Simulation summary

* c-Si, H-Pt pair (Hᵢ–Pt_{Si}), charge 0, Cs symmetry, local vibrational mode: the 2nd highest of 3, a bend or wag of H across its bond to Pt: HSE06 at r2SCAN's lattice harmonic vibrational frequency (64-site supercell, single k-point) 566 cm-1
* amorphous SiO2 with 4.1 OH per nm², band of the antisymmetric Si-C stretch of CH3 bonded to Si (mixed with the rock of CH3 bonded to Si; skeletal bend at Si bonded to two C, N and O; one mode per cell) at the reacting site after the step O-H* + SiMe3(NMe2) → O-SiMe2(NMe2)* + CH4, 1.5 nm² cell: r2SCAN+rVV10 (remark: such values missed their lab check in r2SCAN+rVV10; one small patch, and a learned potential made the glass; noisy force constants; the product may have lower forms) harmonic frequency 812 cm-1, harmonic wavenumber with deuterium substituted for hydrogen 729 cm-1